Simulation summary

PBEsol + spin-orbit coupling run on Hf (space group P63/mmc) finished: plasma frequency = 4.4 eV, v_F,rms = 0.37 ×10⁶ m/s, logarithmic average phonon frequency ω_log = 9.8 meV, ħω̄_2 = 11 meV, EPC constant λ × second moment of the phonon energy ⟨ω²⟩ = 110 meV², phonon energy at which the cumulative electron-phonon coupling λ(ω) reaches half its total = 11 meV
GGA-PBEsol run on Ni2Pd (space group Immm, orthorhombic) finished: ω_p for majority-spin electrons = 4.9 eV, Fermi-level DOS of majority-spin electrons = 0.15 per eV per atom, majority-spin electron–phonon coupling constant λ = 0.061, λ_tr (majority spin) = 0.058, ω_p for minority-spin electrons = 4.6 eV, minority-spin density of states at the Fermi level = 1.58 per eV per atom
r²SCAN run on Zr2Al3 (space group Fdd2) finished: plasma frequency along the a axis = 3.0 eV, Drude plasma frequency along b = 2.5 eV, ω_p (E ∥ c) = 3.9 eV
r²SCAN run on tetragonal Mo5Si3 (space group I4/mcm) finished: plasma frequency = 3.4 eV, v_F,rms = 0.36 ×10⁶ m/s, logarithmic average phonon frequency ω_log = 22 meV, ħω̄_2 = 25 meV, EPC constant λ × second moment of the phonon energy ⟨ω²⟩ = 300 meV², phonon energy at which the cumulative electron-phonon coupling λ(ω) reaches half its total = 21 meV
GGA-PBEsol run on MnPd4 (space group I4/m) finished: plasma energy of the carriers of each spin = 2.2 eV, density of states at the Fermi level per spin = 0.59 per eV per atom, λ_ep in each spin channel = 0.24, electron–phonon transport coupling constant λ_tr for carriers of either spin = 0.25
r²SCAN run on La3Ga4Cl (space group I4/mcm, tetragonal) finished: plasma frequency = 2.6 eV, v_F,rms = 0.44 ×10⁶ m/s, logarithmic average phonon frequency ω_log = 14 meV, ħω̄_2 = 15 meV, EPC constant λ × second moment of the phonon energy ⟨ω²⟩ = 71 meV², phonon energy at which the cumulative electron-phonon coupling λ(ω) reaches half its total = 13 meV
r²SCAN run on MgPd7As2 (space group I4/mmm, tetragonal) finished: plasma frequency = 4.2 eV, v_F,rms = 0.60 ×10⁶ m/s, density of states at the Fermi level for both spins = 0.29 per eV per atom, electron-phonon coupling strength = 0.23, λ_tr = 0.22, phonon energy at 50% of the integrated transport EPC strength λ_tr = 12 meV
r²SCAN run on orthorhombic Y3Ge5 finished: plasma frequency along the a axis = 2.3 eV, Drude plasma frequency along b = 3.6 eV, ω_p (E ∥ c) = 1.7 eV
GGA-PBEsol run on Fe15Ni (space group Pm-3m, cubic) finished: ω_p for majority-spin electrons = 3.7 eV, Fermi-level DOS of majority-spin electrons = 0.72 per eV per atom, majority-spin electron–phonon coupling constant λ = 0.34, λ_tr (majority spin) = 0.34, ω_p for minority-spin electrons = 2.6 eV, minority-spin density of states at the Fermi level = 0.47 per eV per atom
r²SCAN run on Ca4Cu3Zn (space group Pmm2, orthorhombic) finished: plasma frequency = 4.3 eV, v_F,rms = 0.54 ×10⁶ m/s, logarithmic average phonon frequency ω_log = 12 meV, ħω̄_2 = 15 meV, EPC constant λ × second moment of the phonon energy ⟨ω²⟩ = 58 meV², phonon energy at which the cumulative electron-phonon coupling λ(ω) reaches half its total = 13 meV
r²SCAN run on ScNi6P4 (space group P-6m2, hexagonal) finished: plasma frequency along the a axis = 3.0 eV, ω_p (E ∥ c) = 3.8 eV
r²SCAN run on NiB (space group Cmcm, orthorhombic) finished: plasma frequency along the a axis = 4.3 eV, Drude plasma frequency along b = 5.2 eV, ω_p (E ∥ c) = 5.7 eV
r²SCAN run on Ta2Co (space group I4/mcm, tetragonal) finished: plasma frequency along the a axis = 3.7 eV, ω_p (E ∥ c) = 3.6 eV
GGA-PBEsol run on NpP (space group Fm-3m) finished: ω_p for majority-spin electrons = 1.5 eV, Fermi-level DOS of majority-spin electrons = 4.22 per eV per atom, majority-spin electron–phonon coupling constant λ = 0.39, λ_tr (majority spin) = 0.35, ω_p for minority-spin electrons = 2.8 eV, minority-spin density of states at the Fermi level = 0.20 per eV per atom
PBEsol + spin-orbit coupling run on Bi2InSe4 (space group R-3m, rhombohedral) finished: plasma frequency = 3.4 eV, v_F,rms = 0.38 ×10⁶ m/s, density of states at the Fermi level for both spins = 0.80 per eV per atom, electron-phonon coupling strength = 2.56, λ_tr = 2.63, phonon energy at 50% of the integrated transport EPC strength λ_tr = 7.3 meV
r²SCAN run on MgPdAgIn (space group F-43m, cubic) finished: plasma frequency = 8.2 eV, v_F,rms = 1.26 ×10⁶ m/s, density of states at the Fermi level for both spins = 0.28 per eV per atom, electron-phonon coupling strength = 0.33, λ_tr = 0.37, phonon energy at 50% of the integrated transport EPC strength λ_tr = 8.9 meV